Computed values

According to PBEsol+U, a neutral Hf monovacancy (site 1 of 2) in Hf2O8TiZr (Pm) (cell size N_atoms = 24) (remark: doubtful: the moment doesn't fit the electron count, so bands are partly filled on this k-mesh) has a net spin moment of the cell of 3.05 μB and a largest spin moment on one atom of 0.633 μB. At the PBEsol level, the (001) surface of MnP-type PdGe (Pnma) (6.3 Å film) shows a density of states within about 0.2 eV of the Fermi level of 0.520 states/eV per atom. At the LDA level, a neutral Zn monovacancy in SeSnTeZn (R3m) (28-atom supercell, referenced to the pure elements) (remark: doubtful: it includes the strain energy of another functional's geometry) shows a defect formation energy of 1.14 eV. According to r2SCAN+rVV10, TiHfCN (I-4m2) has a density of states within about 0.4 eV of the Fermi level of 0.272 states/eV per atom. At the optB88-vdW level, a freestanding sheet of Ga3H2P3 (R3m) (number of layers: 2) (remark: doubtful) shows an ionization potential of 3.00 eV. At the PET-OMat-S+D3(BJ) (machine-learned potential) level, a neutral Se-on-S antisite defect (next to 3 Zr) in S2Se2SnZr (P3m1) (24-atom supercell, referenced to the pure elements) shows a defect formation energy of 0.48 eV. At the MACE-MPA-0 (machine-learned potential) level, a (11-20)-oriented surface of C2GeSi2Sn (P3m1) (3.5 Å thick film) shows a surface energy of 0.70 J/m². At the HSE06@PBE level, a sheet of GeC (P63/mmc) (2 layers) shows a computed band gap of 1.82 eV. At the PBEsol level, Bi incorporated on the Hg sublattice (site 2 of 5) in CdHg5Te6 (P1) (substituted fraction x = 1/10) shows a lattice constant a of 4.447 Å, a lattice constant b of 7.656 Å, a lattice constant c of 11.38 Å, a mean distance from the doped site to its 4 nearest neighbours of 3.102 Å and a change in volume per atom of -1.312 %. At the r²SCAN level, RuCo5 (P2/m) shows a net moment of 1.70 μB per atom. According to r²SCAN, vanadium incorporated on the Hf sublattice (site 1 of 2) in C5Hf2Si3 (Cm) (substituted fraction x = 1/6) has a lattice constant a of 5.602 Å, a lattice constant b of 3.234 Å, a lattice constant c of 13.62 Å, a mean distance from the doped site to its 4 nearest neighbours of 1.965 Å and a change in volume per atom of -2.447 %. At the PBE level, a (001)-oriented surface of pyrite CuS2 (5.7 Å thick film) shows a work function of 5.17 eV. According to PBEsol, AlBi2FeO6 (R3) has a largest spin moment on one atom of 3.950 μB. According to PBEsol, As substituting for Se (site 3 of 3) in a sheet of In2Ga2Se3Te (16.7% As) has a height between the outermost atoms of 5.274 Å. According to PBE, Ta3NbV2N6 (P-6) (remark: doubtful) has a density of states within about 0.4 eV of the Fermi level of 0.227 states/eV per atom. At the PBE level, a (110)-oriented surface of C2TaV (P4/mmm) (8.7 Å thick film) shows a density of states within about 0.2 eV of the Fermi level of 0.579 states/eV per atom.